| Compound | Space group | Case | Method | Result | measured |
|---|---|---|---|---|---|
| lanthanum lutetium niobium oxide (LaLuNb2O8) | C2 | - | LDA | mass per unit volume 7.096 g/cm³; mean NN distance 1.952 Å; unit cell dimension a 7.004 Å; unit cell dimension b 10.94 Å; c lattice constant 5.050 Å; β angle of the conventional unit cell 130.6 deg | - |
| ZrSnSe4 | - | sheet, -0.8% biaxial strain in its plane | GGA-PBEsol | work function 5.79 eV | - |
| chromium cobalt boride (Cr2Co21B6) | Fm-3m | - | GGA-PBE | unit cell dimension a 10.37 Å | a = 10.471 Å (Cr23C6 type (tau)) |
| cobalt indium boride (Co21In2B6) | Fm-3m | - | GGA-PBE | unit cell dimension a 10.58 Å | a = 10.58 Å (Cr23C6 type (tau)) |
| GeS | - | free-standing 2D crystal, -0.75% in-plane biaxial strain | GGA-PBE | E_vac − E_VBM 5.04 eV | - |
| defect chalcopyrite CdAl2Te4 | I-4 | -2% uniaxial strain along [100] | GGA-PBE | energy relative to the unstrained structure 1.160 meV/atom; stress along the uniaxial loading direction (positive for tension) -0.547 GPa | - |
| ordered Ta0.5Nb0.5W | Pmmm | - | r²SCAN | near-Fermi-level density of states (DOS, window half-width ≈ 0.2 eV) 0.687 states/eV per atom; avg. Fermi velocity vF 6.517 10⁵ m/s | - |
| SnHfSSe3 | P3m1 | +1% (0001) biaxial strain | MACE-MPA-0+D3(BJ) (machine-learned potential) | cell volume per atom 25.1 Å^3/atom | - |